DFT results

r²SCAN run on hexagonal titanium phosphide (space group P6₃/mmc, no. 194) finished: unscreened plasma energy of free electrons = 2.88 eV, least unscreened plasma energy over polarisations = 2.24 eV, lowest plasmon = 20.21 eV, plasmonic quality −ε1/ε2 at 633 nm = 0.07, sunlight absorbed by an opaque piece = 46 %, daylight through a 10 nm film = 29 %
r²SCAN run on trigonal TlAlGeO₄ (space group P31c, no. 159) finished: electrons per atom (filled shells, Ge 4s) = 0.5, band centre from the valence band top (filled shells, Ge 4s) = -7.45 eV, electrons per atom (filled shells, Ge 4p) = 1.0, band centre from the valence band top (filled shells, Ge 4p) = -4.32 eV, electrons per atom (filled shells, O 2p) = 5.1, band centre from the valence band top (filled shells, O 2p) = -2.34 eV
r²SCAN run on Ca2CuAu3Sn4 (space group P-4m2) finished: density = 8.55 g/cm³
r²SCAN run on monoclinic RaSi₇N₁₀ (space group Pc, no. 7) finished: energy of formation = -1.33 eV per atom